Simulation summary

oxidation of SiF$_3$-Si(GeH$_3$)$_3$ (a cluster analogue of SiGe) at its Si-Si linkage by H$_2$O$_2$ in aqueous media, 3 extra explicit H2O, [etchant] = 1 M, multistep oxidation pathway
functional: r²SCAN-D4/SMD//B3LYP-D4
remark: this method missed its lab check; the change with temperature is unreliable
log10 of the Eyring rate constant per bond (s⁻¹) at 80 °C and 1 M etchant: 6.5

reaction TaBr* → Ta* + Br* on Si-terminated TaSi$_2$(10$\bar{1}$2) precovered with 3.9 Cl per nm², 1.53 nm² surface supercell
functional: optB88-vdW//rev-vdW-DF2
remark: the same calculation in rev-vdW-DF2 missed its lab check on clean surfaces' barriers; the layer rearranges into a higher form than its reference, and a lower one may exist; only an estimate, as no saddle converged
E$_a$ from the adsorbed reactant: 1.85 eV

γ-InSe (R3m) with N on 6.25% of the Se sites (1.1×10²¹ cm⁻³), bulk layered crystal, periodic array of neutral dopants, site beside 3 In (in its layer's upper half, along z), at the undoped r2SCAN+rVV10 lattice, site symmetry 3m, no spin-orbit coupling
functional: r²SCAN on r²SCAN+rVV10 geometries
remark: not checked against measurements; another form is close in energy, and other methods may prefer it; its carriers are neither clearly free nor bound
ΔE$_C$ on doping (host-core aligned): -0.191 eV
CBM spectral weight: 84 %
N-projected weight of the conduction-band edge: 3.6 %
minority-spin CBM minus majority-spin CBM: 0.059 eV

ordered Hf$_{0.5}$Zr$_{0.5}$O$_2$ (Pc, monoclinic), Y–C defect pair (Y$_\text{Hf}$–C$_\text{O}$), polar orthorhombic phase, Hf and Zr in alternate (001) planes, charge 0, spin 1/2, on the O site with 2 Hf and 2 Zr at a mean 2.19 Å, about C1 symmetry, nucleus: Hf with 6 O at 2.07 to 2.24 Å and 1 C at 2.41 Å, 2.41 Å from the atom with the most spin
functional: PBEsol on HSE06 geometries
remark: this charge is never the stable one; the isotropic part lacks core polarization
isotropic component of the ¹⁷⁷Hf hyperfine tensor: 63.8 MHz
¹⁷⁷Hf anisotropic hyperfine parameter b (A∥ = a + 2b): 6.29 MHz